- orthorhombic Nb2Pd3S8 (niobium palladium sulfide) (No. 55), (010) face, outermost layer S, subsurface Pd and S: r²SCAN direction-averaged surface stress (tensile positive) 0.1 N/m
- Ta3W (Immm), (101) surface, ending in half a plane of W over Ta: r²SCAN direction-averaged surface stress (tensile positive) 2.9 N/m
- Co5B16 (Pmma), (100) surface, ending in half a plane of B over B: r²SCAN direction-averaged surface stress (tensile positive) 1.3 N/m
- cubic LuNi4Au intermetallic (No. 216), (100) face, outermost layer half a layer of Au, subsurface 2 Ni: r²SCAN direction-averaged surface stress (tensile positive) 1.3 N/m
- tetragonal ordered In0.75Al0.25Sb (No. 121), (001) face, outermost layer half a layer of In, subsurface 2 Sb: r2SCAN+rVV10 direction-averaged surface stress (tensile positive) 0.5 N/m
- orthorhombic ScNiB4 (scandium nickel boride) (No. 55), (100) face, outermost layer B, subsurface ScNiB2: r²SCAN direction-averaged surface stress (tensile positive) 0.5 N/m
- anti-CdI2-type Ti2O (P-3m1), (01-11) surface, ending in Ti over O: r²SCAN direction-averaged surface stress (tensile positive) 2.6 N/m
- tetragonal ZrVSi (zirconium vanadium silicide) (No. 129), (100) face, outermost layer ZrVSi, subsurface ZrVSi: r²SCAN direction-averaged surface stress (tensile positive) 1.8 N/m
- MoNiP8 (P-31c), (10-10) surface, ending in MoP4 over 2 P: r²SCAN direction-averaged surface stress (tensile positive) 0.8 N/m
- YMgNi4 (F-43m), (100) surface, ending in half a plane of Mg over 2 Ni: r²SCAN direction-averaged surface stress (tensile positive) 1.3 N/m
- Cs2CoF6 (Fm-3m), (111) surface, ending in Cs over 3 F: r2SCAN+U direction-averaged surface stress (tensile positive) 0.3 N/m
- L12 FePt3 (No. 221), (111) face, outermost layer FePt3, subsurface FePt3: r²SCAN direction-averaged surface stress (tensile positive) 3.5 N/m
- trigonal Ta2N (tantalum nitride) (No. 162), (0001) face, outermost layer half a layer of N, subsurface 3 Ta: r²SCAN direction-averaged surface stress (tensile positive) 1.4 N/m
- monoclinic CuBS2 (No. 4), (001) face, outermost layer CuS, subsurface B: r²SCAN direction-averaged surface stress (tensile positive) 0.5 N/m
- monoclinic Cu2Fe2Ge4O13 (No. 11), (100) face, outermost layer O, subsurface half a layer of Ge, 2 O, half a layer of Ge, half a layer of Ge and Ge: r2SCAN+U direction-averaged surface stress (tensile positive) 2.0 N/m
- monoclinic Li2CuO2 (lithium copper oxide) (No. 12), (001) face, outermost layer Li, subsurface O: r²SCAN direction-averaged surface stress (tensile positive) 1.4 N/m
- monoclinic BaAu2Sb2 (barium gold antimonide) (No. 11), (001) face, outermost layer half a layer of Sb, subsurface Au: r2SCAN+rVV10 direction-averaged surface stress (tensile positive) 0.8 N/m
- L12 YIn3, (110) face, outermost layer half a layer of YIn, subsurface 2 In: r²SCAN direction-averaged surface stress (tensile positive) 1.6 N/m
- β-CsSnI3, (100) face, outermost layer I, subsurface CsSnI: r2SCAN+rVV10 direction-averaged surface stress (tensile positive) 0.1 N/m
- tetragonal ErTiSi (erbium titanium silicide) (No. 129), (100) face, outermost layer ErTiSi, subsurface ErTiSi: r²SCAN direction-averaged surface stress (tensile positive) 1.4 N/m
- monoclinic MgRuO4 (magnesium ruthenium oxide) (No. 13), (110) face, outermost layer 4 O, subsurface Mg2Ru2: r²SCAN direction-averaged surface stress (tensile positive) -0.3 N/m
- TiP-type ZrAs, (10-10) face, outermost layer As (out of Zr2As), subsurface 2 Zr (out of Zr2As) and 2 As: r²SCAN direction-averaged surface stress (tensile positive) 0.8 N/m
- monoclinic YIrO4 (yttrium iridium oxide) (No. 14), (10-1) face, outermost layer half a layer of O, subsurface half a layer of O and O: r²SCAN direction-averaged surface stress (tensile positive) 0.9 N/m
- orthorhombic LuGa2 intermetallic (No. 74), (001) face, outermost layer 2 Ga, subsurface Lu: r²SCAN direction-averaged surface stress (tensile positive) 0.5 N/m
- B11 ZrAg (P4/nmm), (001) surface, ending in Ag over Zr: r²SCAN direction-averaged surface stress (tensile positive) 2.5 N/m
- BiMnO3 (Pnma), (001) surface, ending in 2 O over O: r²SCAN direction-averaged surface stress (tensile positive) 1.1 N/m
- hexagonal La2YMg6 intermetallic (No. 191), (10-10) face, outermost layer LaMg2, subsurface YMg2: r²SCAN direction-averaged surface stress (tensile positive) 0.6 N/m
- monoclinic Hf3Sn2S8 (hafnium tin sulfide) (No. 12), (100) face, outermost layer Sn, subsurface 4 S: r²SCAN direction-averaged surface stress (tensile positive) -0.1 N/m
- triclinic La11V4O26 (lanthanum vanadium oxide) (No. 2), (11-2) face, outermost layer O (out of 6 O), subsurface 5 O (out of 6 O) and 2 O: r²SCAN direction-averaged surface stress (tensile positive) 1.3 N/m
- FeB4O7 (P21/m), (10-1) surface, ending in O over B: r2SCAN+U direction-averaged surface stress (tensile positive) 2.8 N/m
- orthorhombic TmPtAl intermetallic (No. 62), (001) face, outermost layer Tm, subsurface Pt: r²SCAN direction-averaged surface stress (tensile positive) 1.8 N/m
- monoclinic TiSe3 (titanium selenide) (No. 11), (10-1) face, outermost layer Se, subsurface 2 Se: r2SCAN+rVV10 direction-averaged surface stress (tensile positive) 0.1 N/m